[r²SCAN+rVV10] tBuOH adsorbed on Ir(111), with a quarter layer of O in fcc hollows (2×2), coverage 0.98 per nm², intact: shortest O_ads–Ir_surf bond distance = 2.22 angstrom, shortest H-bond donated by the adsorbate (O–H···O, H···acceptor distance) = 2.03 angstrom, maximum change in C–O bond length upon adsorption = 0.047 angstrom, largest Δd(C-C) on adsorption = -0.014 angstrom, maximum change in O–H bond length upon adsorption = 0.010 angstrom